Q: What does HSE06 give for the point defect H<sub>i</sub> in BaLaAuSeS<sub>2</sub> (Cmcm)?
A: The (+/−) defect level above the top of the valence band is 1.61 eV and the (+/−) defect level below the bottom of the conduction band is 0.82 eV.

Q: What does r²SCAN+rVV10 give for an anti-K2NiF4-type K<sub>4</sub>OBr<sub>2</sub>(001) slab (outermost layer K, subsurface Br, from the bulk band edges)?
A: The VBM depth below vacuum is 2.58 eV.

Task: estimate the r²SCAN+rVV10 with HSE06 band edges result for N on Te's site in BaAgTeF (P4/nmm) (in the growth that favours it most) (remark: further charges may be stable).
Answer: defect formation energy of the 0 charge state for E<sub>F</sub> at the valence band edge 4.69 eV and defect formation energy of the -1 charge state for E<sub>F</sub> at the valence band edge 5.51 eV

Q: What does HSE06 give for the point defect Sb<sub>Ge</sub> in Cu<sub>2</sub>ZnGeTe<sub>3</sub>S (Cm)?
A: The (+/0) defect level above the top of the valence band is 0.27 eV and the (+/0) defect level below the bottom of the conduction band is 0.22 eV.